{"compound": "Hf1 Ta2 Te6", "space_group": "C2/m", "method": "r2SCAN+rVV10", "total spin magnetic moment with spin-orbit coupling [μB per formula unit]": 0.38}